1. amorphous mixed oxide of indium, gallium and zinc in the atomic proportions 2:2:1, O atom (bonded to 2 In and 1 Ga; 2.75 Å from the defect) at interstitial H (charge -1; as H on metal; nearest metals In at 1.9 Å, In at 1.9 Å, Zn at 3.0 Å, Ga at 3.3 Å and In at 3.4 Å): r2SCAN (remark: such values missed their lab check; a learned potential made the glass; usually not the lowest form at this charge) nuclear quadrupole coupling constant C_Q of ¹⁷O 4.74 MHz, asymmetry η_Q of the quadrupole coupling tensor 0.09
2. homolytic cleavage of the N–I bond in gaseous NI: PBE0-D3(BJ)//ωB97X-D3(BJ) (remark: not checked against measurements) BDE(0 K) 1.83 eV
3. indium gallium oxide (amorphous, 2 In per 1 Ga), H atom (neighbours Ga at 1.81 Å (which has 5 O), In at 1.83 Å (4 O); nearest O at 2.46 and 2.52 Å) at interstitial H (charge -1; as H on metal; nearest metals Ga at 1.8 Å, In at 1.8 Å, In at 2.9 Å, Ga at 3.0 Å and Ga at 3.3 Å): r2SCAN (remark: such values missed their lab check, which had only other elements; a learned potential made the glass; usually not the lowest form at this charge) ²H quadrupole coupling C_Q (eQV_zz/h) 0.068 MHz, asymmetry η_Q of the quadrupole coupling tensor 0.16
4. zinc-doped GaAs (F-43m) with a dopant concentration of 6.9×10²⁰ atoms/cm³ (3.12% of the gallium replaced), periodic dopants in the neutral charge state, lattice vectors of the r2SCAN-relaxed undoped host, spin-orbit effects omitted: HSE06 on r2SCAN geometries (remark: this method missed its lab check) optical band gap widening 0.401 eV, optical effective mass of the valence-band holes 0.402 m_0, ω_p (unscreened) 1.53 eV
5. reaction Al(Me-amd)(CH3)2* → Al(CH3)2* + Me-amd* on Ni(111), Me-amd: N,N'-dimethylacetamidinate: rev-vdW-DF2 (remark: this method missed its lab check) forward activation barrier from the adsorbed reactant 0.37 eV, energy of the activated complex relative to the reactant in the gas phase -1.42 eV
6. gaseous InCl2(Me-amd), name: dichloro(N,N'-dimethylacetamidinato)indium: binary-encounter-Bethe (BEB) theory on Hartree-Fock orbitals with an ωB97M-V threshold (remark: not checked against measurements) total electron-impact ionization cross section at 10 eV 0.238 Å², total electron-impact ionization cross section at 12 eV 0.667 Å², total electron-impact ionization cross section at 15 eV 2.91 Å², total electron-impact ionization cross section at 20 eV 7.67 Å², total electron-impact ionization cross section at 30 eV 14.8 Å², total electron-impact ionization cross section at 50 eV 21.2 Å²
7. an NbOI2-type monolayer of NbOCl2, at -2% strain along the halogen-bridged axis with the other axis held, relaxed from a polar start: r2SCAN (remark: not checked against measurements) lattice constant along the metal-oxygen chain axis 3.881 Å, lattice constant along the halogen-bridged axis 6.578 Å, vertical distance between the topmost and bottommost atoms 3.92 Å, metal dimerization (long minus short metal-metal distance across the halogen bridges) 0.775 Å, in-plane 2D polarization 162 pC/m, Z_eff per metal atom over its polar displacement 9.7 e
8. amorphous mixed oxide of indium, gallium and zinc in the atomic proportions 1:1:2, Ga atom (bonded to 4 O; 2.53 Å from the defect) at interstitial H (charge -1; as H on metal; nearest metals Zn at 1.7 Å, Zn at 1.7 Å, Ga at 2.5 Å, Zn at 3.0 Å and Ga at 3.2 Å): HSE06 on r2SCAN geometries (remark: such values missed their lab check; a learned potential made the glass; usually not the lowest form at this charge) C_Q(⁷¹Ga) -26.4 MHz